{"compound": "As dangling bond with one As, one Ga and one In back-bond near the Al2O3/As-terminated In0.5Ga0.5As(001) interface", "system": "1.4 Å into the In0.5Ga0.5As from interface 2, the lower As-terminated (001) face of In0.5Ga0.5As against Al2O3, total charge 0, reaction: As-H + H′2 → As-H′ + HH′", "method": "r²SCAN", "remark": "one path at one site in one model; an end point may not be fully relaxed; more than one step, with one saddle converged; not checked against measurements", "E_TS − [E(neutral passivated site) + E(H2, gas)] [eV]": 0.92}